Calculated properties

Task: estimate the PBE+SOC result for Ta2SiGe (space group Pmmm).
Answer: DOS(EF) 0.454 states/eV per atom and mean Fermi speed 7.094 10⁵ m/s